We ran transition-state theory on ωB97M-V//r²SCAN+rVV10 on (cyclopentadienyl)indium adsorbed on a-Al2O3 (7.2 OH/nm²) (1.11 nm² slab cell, gas phase at 10 Pa) (remark: not checked against measurements; one patch of a glass that a learned potential made; the adsorbed molecule has a nearly broken bond; the slab has a lower form) and found that its log10 of the equilibrium fractional coverage by the intact molecule, ignoring reactions (250 °C) is -3.7.
We ran LAK on r²SCAN geometries on an O atom (bonded to 2 In and 2 Zn; 3.74 Å from the defect) at an O vacancy (charge +2; the missing O was bonded to 4 In; nearest metals In at 1.8 Å, In at 2.3 Å, In at 2.7 Å, In at 2.7 Å and In at 3.4 Å) in amorphous In-Zn oxide (In:Zn = 1:1) (remark: such values missed their lab check; a learned potential made the glass; the structure isn't a minimum in HSE06; includes a lasting rearrangement of the glass; the sign means little, as η is near 1) and found that its quadrupole coupling C_Q of ¹⁷O is 3.53 MHz.
We ran r²SCAN+rVV10 on isolated Ti atom on suspended pristine bilayer SiO2 (hexagonal) (remark: this method missed its lab check) and found that its binding energy (at its deepest site, against the free atom, positive if bound) is 0.27 eV, its energy relative to the free atom (at the transition state for passing through) is 0.26 eV, its energy relative to bulk Ti (at its deepest site) is 4.60 eV and its energy relative to bulk Ti (at the transition state for passing through) is 5.13 eV.
We ran PBEsol on r²SCAN+rVV10 geometries on a free-standing (111) film of 5 cation layers cut from monoclinic (P21/c) ZrO2 (with 2 × (O replaced by 2 F) on each face per 49 Å² cell) (remark: not checked against measurements) and found that its surface energy (mean of both faces, relative to the crystal and free HF and H2O at 0 K) is 0.0 J/m2, its energy relative to the bulk monoclinic (P21/c) phase and free HF and H2O at 0 K is 5.9 meV per cation, its energy change from the bare film (per O replaced by 2 F, taking up HF and giving off H2O, negative if favorable) is -1.949 eV and its magnitude of the difference between its faces' vacuum levels is 0.00 eV.
We ran r²SCAN+rVV10 on the reaction Ge (adatom) + Al (top layer) → Ge (top layer) + Al (adatom) (incorporation of an adatom) on clean AlN(10-10) (1.23 nm² cell) and found that its mean length of the Ge atom's bonds to the host (as an adatom) is 2.37 Å and its mean length of the Ge atom's bonds to the host (in the top layer) is 2.23 Å.
We ran LAK on r²SCAN geometries on a Zn atom (bonded to 4 O; 3.12 Å from the defect) at an O vacancy (charge +2; the missing O was bonded to 1 In, 1 Ga and 1 Zn; nearest metals Ga at 1.7 Å, Zn at 2.4 Å, In at 2.9 Å, Zn at 3.1 Å and In at 3.6 Å) in amorphous InGaZnO4 quenched at 270 K/ps (remark: such values missed their lab check; a learned potential made the glass; the structure isn't a minimum in HSE06) and found that its quadrupole coupling C_Q of ⁶⁷Zn is 20.8 MHz.
We ran r²SCAN with semicore states on an O atom (bonded to 1 In and 4 Zn at 2.00 to 2.34 Å) in amorphous In-Zn-O with In:Zn = 1:3 (pristine structure from quench run 2) (remark: such values missed their lab check; a learned potential made the glass) and found that its quadrupole coupling C_Q of ¹⁷O is 2.38 MHz.
We ran LAK on r²SCAN geometries on an O atom (neighbours In at 2.14 Å (which has 6 O), In at 2.17 Å (4 O), Zn at 2.20 Å (5 O), In at 2.21 Å (6 O); 3.76 Å from the defect) at an O vacancy holding one H (charge 0; as H on metal; the missing O was bonded to 3 In and 1 Ga; nearest metals In at 2.0 Å, Ga at 2.1 Å, In at 2.2 Å, In at 2.3 Å and Zn at 3.2 Å) in amorphous In-Ga-Zn oxide (In:Ga:Zn = 3:1:2) (remark: a learned potential made the glass; it may ionize in a larger cell; this form is never the stable one in HSE06) and found that its net s spin on the atom (in its PAW sphere) is 0.004 electrons and its net p spin on the atom (in its PAW sphere) is 0.051 electrons.